Crystal & Symmetry & Case & Functional & Remark & Highest phonon wavenumber at q = 0 (without LO–TO splitting) [cm⁻¹] \\
\hline
SrMgS2O8 & R-3 & +1.5% biaxial strain in the (0001) plane & HISS & without LO-TO splitting & 1245 \\
A15 Mo$_3$Sn & Pm-3n, cubic & - & PET-MAD-S 1.6 (machine-learned potential) & without LO-TO splitting & 234 \\
sodium calcium hafnium telluride (Na2CaHfTe4) & P2/m & at 8 gigapascals & r2SCAN & without LO-TO splitting & 255 \\
V$_2$CuAl & P4/mmm, tetragonal & - & PET-OMat-S (machine-learned potential) & without LO-TO splitting & 341 \\